Calculations on the Sn(C)–O(C) complex in diamond (carbon) (charge -1, spin 1/2, about C1 symmetry, nucleus: C with 4 C at 1.52 to 1.55 Å, 2.3 Å from the atom with the most spin) with r2SCAN on HSE06 geometries (remark: in a test radical the isotropic part was over 25% off the all-electron value) yield a carbon-13 contact hyperfine coupling of 24.4 MHz and a dipolar ¹³C hyperfine coupling constant T (A∥ = a_iso + 2T) of 2.46 MHz. Calculations on the Pd(Si) defect in 4H-carborundum (4H polytype, charge -1, spin 3/2, on the hexagonal site of Si, about C3v symmetry, nucleus: C with 4 Si at 1.87 to 1.89 Å, 4.77 Å from the atom with the most spin, mean of 6 alike) with PBEsol on HSE06 geometries yield a carbon-13 contact hyperfine coupling of 5.39 MHz, a dipolar ¹³C hyperfine coupling constant T (A∥ = a_iso + 2T) of 1.24 MHz and a spin-up minus spin-down electron count in the atom's Voronoi cell of 0.033 electrons.